Within r2SCAN meta-GGA, a Si dangling bond (backed by one Ge, one O and one Si) with P in place of the Si near the interface of SiO2 on Si0.5Ge0.5(001) strained to Si (d_int = 0.7 Å (in Si0.5Ge0.5, from interface #2)) (remark: one site in one model; not checked against measurements) is found to have a passivation reaction energy (negative if exothermic) exchanging atoms with black P and Si (Fermi level at mid-gap of Si0.5Ge0.5) of -0.17 eV.